Q: What does r2SCAN+rVV10 give for ScSe₅ (Cmcm) (remark: has imaginary modes)?
A: The wavenumber of the most imaginary phonon mode is -12 cm-1 and the highest phonon frequency ω_max is 327 cm-1.

Task: estimate the r2SCAN+U result for AgMnAs₂O₇ (C2) (remark: has imaginary modes).
Answer: wavenumber of the most imaginary phonon mode -57 cm-1

Task: estimate the r2SCAN+rVV10 result for (NH₄)₂SnF₆ (P-3m1) (remark: has imaginary modes).
Answer: wavenumber of the most imaginary phonon mode -128 cm-1, highest phonon frequency ω_max 3481 cm-1 and ω_LO,max at Γ 3481 cm-1

Q: What does r2SCAN+U give for Ag₃NiF₇ (C2/m) (remark: has imaginary modes)?
A: The wavenumber of the most imaginary phonon mode is -93 cm-1.

Q: What does DFT (r2SCAN) give for Sr₂MgMoO₆ (C2/m) (remark: has imaginary modes)?
A: The wavenumber of the most imaginary phonon mode is -27 cm-1 and the highest phonon frequency ω_max is 823 cm-1.

Q: What does r2SCAN+U give for CaVO3 (P-1) (remark: has imaginary modes)?
A: The wavenumber of the most imaginary phonon mode is -75 cm-1.

Task: estimate the r2SCAN+U result for FePd2F8 (C2/m) (remark: has imaginary modes).
Answer: wavenumber of the most imaginary phonon mode -165 cm-1

Task: estimate the DFT (r2SCAN) result for ordered Ba₀.₇₅Sr₀.₂₅TiO₃ (I4mm) (remark: has imaginary modes).
Answer: wavenumber of the most imaginary phonon mode -106 cm-1 and highest phonon frequency ω_max 790 cm-1

Q: What does DFT (r2SCAN) give for MgTiF₆ (Fm-3m) (remark: has imaginary modes)?
A: The wavenumber of the most imaginary phonon mode is -33 cm-1, the highest phonon frequency ω_max is 738 cm-1 and the ω_LO,max at Γ is 738 cm-1.

Task: estimate the DFT (r2SCAN) result for Al3BN4 (Cm) (remark: has imaginary modes).
Answer: wavenumber of the most imaginary phonon mode -200 cm-1, highest phonon frequency ω_max 1021 cm-1 and ω_LO,max at Γ 1021 cm-1

Q: What does DFT (r2SCAN) give for TiTe (P63/mmc) (remark: has imaginary modes)?
A: The wavenumber of the most imaginary phonon mode is -48 cm-1 and the highest phonon frequency ω_max is 249 cm-1.

Q: What does DFT (r2SCAN) give for BaNb₄O₁₁ (P6₃22) (remark: has imaginary modes)?
A: The wavenumber of the most imaginary phonon mode is -37 cm-1 and the highest phonon frequency ω_max is 870 cm-1.